First-principles data

* Pca2_1 Hf₀.₅Zr₀.₅O₂ (101) slab in vacuum (8 cation layers), c is the polar axis, cation planes alternate between Hf and Zr, top and bottom surfaces each carry 3 excess O as peroxide per cell (37 Å²): r²SCAN+rVV10 (remark: not checked against measurements) effective coordination number in cation layer 1, counted from the positively polarized surface 6.5, effective coordination number in cation layer 2, counted from the positively polarized surface 7.1, effective coordination number in cation layer 3, counted from the positively polarized surface 6.4, effective coordination number in cation layer 4, counted from the positively polarized surface 6.1, effective coordination number in cation layer 5, counted from the positively polarized surface 6.3, effective coordination number in cation layer 6, counted from the positively polarized surface 6.6